Within PET-MAD-S 1.6 (machine-learned potential), the (100) facet of Cu1 Pd2 Zr1 (I4/mmm) (film thickness 7.9 Å) is found to have an E<sub>surf</sub> of 2.04 J/m2.

As1 Ba2 Ga1 Pd6 (R-3m) was studied in PET-MAD-S 1.6 (machine-learned potential), where its lowest zone-center optical phonon frequency (negative if imaginary) equals 27.98 cm-1.

Indium on the aluminum site in Al1 Hf1 Rh4 Zn2 (P4/mmm) (substitution level 1/4) was studied in r2SCAN, where its lattice parameter along the a axis equals 4.317 Å, its lattice parameter c equals 6.163 Å, its mean dopant-site bond length (CN = 8) equals 2.673 Å and its volume change per atom equals 1.475 %.

Al16 Pd7 W1 (Fmmm) (closely spaced dopants) was studied in HSE03 (remark: doubtful: it includes the strain energy of another functional's geometry), where its pair interaction energy E<sub>int</sub> (negative values indicate attraction) equals -0.716 eV.

Br4 Hg1 Tl2 (C2/m) was studied in BEEF-vdW, where its calculated E<sub>g</sub> (direct) equals 2.064 eV.

Within PBEsol, S substituting for C in V4ZnGeC2 (P-6m2) (1 in 8) is found to have an energy of substitution of 1.02 eV.

Within HSE06, Ge substituting for Ga (next to 1 P and 3 Sb) in InGa3P3Sb (P3m1) (1 in 12) is found to have a calculated widest DOS gap near the Fermi level E<sub>F</sub> of 0.530 eV and a calculated ε(lowest unoccupied) − ε(highest occupied) of 0.000 eV.

La3 N6 W2 (I4/mmm) was studied in HSE06 (remark: doubtful: it includes the strain energy of another functional's geometry), where its formation energy equals -1.13 eV per atom.

K1 La1 O6 Ta2 (Fm-3m) was studied in r2SCAN, where its formation energy equals -3.05 eV per atom.

Within r2SCAN, the (101) facet of Nb4 Si1 Zn1 (P4/mcc) (film thickness 3.9 Å) is found to have a WF of 4.10 eV.

Within PBEsol, the (110) surface of AmP (Fm-3m) (8.0 Å film) is found to have a WF of 3.28 eV.

A neutral Pd vacancy in Pd2Au2AgCu2 (C2/m) (28-atom cell) was studied in PBEsol, where its density of states within about 0.4 eV of the Fermi energy equals 0.329 states/eV per atom.

Within MACE-MPA-0 (machine-learned potential), a neutral hafnium-on-platinum antisite in Hf1 Pt1 Si2 (Pmn2<sub>1</sub>) (vs. pure elements, 32 atoms/cell) is found to have an E<sub>f</sub> of 0.40 eV.

Within r2SCAN, iridium on the platinum site (site 3 of 3) in Pd1 Pt5 V4 (P4/mmm) (with 20% iridium) is found to have a density of states within about 0.4 eV of the Fermi energy of 0.791 states/eV per atom.

Within HSE06, the (010) facet of germanium(IV) sulfide (GeS<sub>2</sub>) (Fdd2) (film thickness 9.4 Å) is found to have an E<sub>surf</sub> of 0.28 J/m2.

Within optB86b-vdW, a sheet of Nb2Mo2O11 (R-3m) (1 layer) is found to have a conduction band minimum below the vacuum level of 6.49 eV.